r²SCAN+rVV10 predicts that the reaction Si-CH3 + NH3 → Si-NH2 + CH4 of one molecule with one Si-CH3 bond in hydrogenated amorphous silicon carbide (SiC:H) with 42% H (modelled as Si40C44H60) (at one 1.89 Å bond picked as typical, with the attacked Si bonded to 4 C, and the leaving C to 3 H and 1 Si at angles of 111°, 111° and 112° to the bond) (remark: barely checked against measurements; the glass is a bond-switching model; probably about 0.2 eV too low, to judge by coupled cluster on molecules) has a transition-state energy (relative to the free gas and the empty glass) of 2.86 eV and an activation barrier (from the molecule's lowest state beside the bond) of 2.44 eV. r²SCAN+rVV10 gives the reaction Si-Si + NH3 → Si-NH2 + H-Si of one molecule with one Si-Si bond in a-Si:H with 10 at.% H (H12Si108 model) (at one 2.48 Å bond picked for a low transition state, with the attacked Si bonded to 1 H and 3 Si, and the leaving Si to 4 Si at angles of 101°, 118° and 126° to the bond) (remark: barely checked against measurements; a learned potential made the glass; some cells of the glass have a lower form; probably about 0.2 eV too low, to judge by coupled cluster on molecules; the highest of 2 saddles) a transition-state energy (relative to the free gas and the empty glass) of 0.31 eV. r²SCAN+rVV10 predicts that the reaction Ru(chd)(CO)3 → Ru(chd)(CO)2* + CO (Ru(chd)(CO)3 = tricarbonyl(1,3-cyclohexadiene)ruthenium) at a full inhibitor layer of acetylacetone (enol) (bound by Hacac + NH2* → C5H7O2* + NH3; 3.4 per nm²), less one molecule per cell, on amorphous Si3N4 with 4.3 NH2 and 4.3 NH per nm² (1.16 nm² cell) (remark: not checked against measurements; a lower path may exist; from a constrained structure, not a true saddle; its edge-sharing tetrahedra may be unusually reactive; one patch of a glass that a learned potential made; the slab has a lower form) has a transition-state energy (relative to the separated reactants) of 1.65 eV, an activation barrier (from the adsorbed state) of 2.43 eV and a shift of the transition-state energy by the inhibitor (inhibited less uninhibited surface, each at its best site) of 0.81 eV. rev-vdW-DF2//r²SCAN+rVV10 gives the reaction MoOF4 → MoOF3* + F* at a full inhibitor layer of bis(dimethylamino)dimethylsilane (bound by SiMe2(NMe2)2 + H* → SiC4H12N* + C2H7N; 2.1 per nm²), less one molecule per cell, on non-crystalline SiO2 with 4.1 surface OH groups per square nanometer (1.45 nm² periodic slab model) (remark: not checked against measurements; one patch of a glass that a learned potential made; the reference layer relaxed to a lower form; the slab has a lower form) a transition-state energy (relative to the separated reactants) of 1.20 eV, a shift of the transition-state energy by the inhibitor (inhibited less uninhibited surface, each at its best site) of 1.26 eV and a reaction energy (from the separated reactants to the adsorbed products) of -0.65 eV. optB88-vdW//r²SCAN+rVV10 gives the reaction O-H* + Mo(NMe2)4 → O-Mo(NMe2)3* + HNMe2 (Mo(NMe2)4 = tetrakis(dimethylamido)molybdenum) on native oxide of Co metal (wurtzite CoO(0001) model, 5.7 bridging OH groups per nm²) (1.40 nm² periodic slab model) (remark: r2SCAN+rVV10 missed its lab check on barriers; a spin crossing wasn't calculated; its electronic state is in doubt; this method nearly closes the oxide's gap) a transition-state energy (relative to the separated reactants) of -1.40 eV. optB88-vdW//r²SCAN+rVV10 predicts that the reaction MoO2Cl2 → MoO2Cl* + Cl* at a full inhibitor layer of 3-hexyne (bound by hexyne → C6H9* + ½ H2; 3.0 per nm²), less one molecule per cell, on pristine Pt(111) (1.67 nm² periodic slab model) (remark: not checked against measurements; from a constrained structure, not a true saddle) has a transition-state energy (relative to the separated reactants) of -1.04 eV, an activation barrier (from the adsorbed state) of 0.18 eV and a shift of the transition-state energy by the inhibitor (inhibited less uninhibited surface, each at its best site) of 0.06 eV. optB88-vdW//r²SCAN+rVV10 gives the reaction Mo(NtBu)2(NMe2)2 → Mo(NtBu)(NMe2)2* + NtBu* (Mo(NtBu)2(NMe2)2 = bis(tert-butylimido)bis(dimethylamido)molybdenum) at a full inhibitor layer of butanethiol (bound by BuSH → C4H9S* + ½ H2; 5.9 per nm²), less one molecule per cell, on bare Mo(110) (1.54 nm² cell) (remark: not checked against measurements; a surface atom is drawn up, over an unknown barrier; from a constrained structure, not a true saddle; its electronic state is in doubt) a transition-state energy (relative to the separated reactants) of 5.38 eV, an activation barrier (from the adsorbed state) of 6.41 eV and a shift of the transition-state energy by the inhibitor (inhibited less uninhibited surface, each at its best site) of 9.60 eV. rev-vdW-DF2//r²SCAN+rVV10 gives the reaction O-H* + Ru(EtCp)2 → O-Ru(EtCp)* + EtCpH (Ru(EtCp)2 = bis(ethylcyclopentadienyl)ruthenium) at a full inhibitor layer of trimethoxy(propyl)silane (bound by Si(nPr)(OMe)3 + H* → SiC5H13O2* + CH4O; 2.0 per nm²), less one molecule per cell, on non-crystalline TiO2 with 4.1 surface OH groups per square nanometer (1.46 nm² periodic slab model) (remark: not checked against measurements; one patch of a glass that a learned potential made) a transition-state energy (relative to the separated reactants) of 0.87 eV, an activation barrier (from the adsorbed state) of 1.71 eV, a shift of the transition-state energy by the inhibitor (inhibited less uninhibited surface, each at its best site) of 0.42 eV, a reaction energy (from the separated reactants to the adsorbed products) of -0.13 eV and a reaction energy (from the separated reactants to the separated products) of 1.66 eV.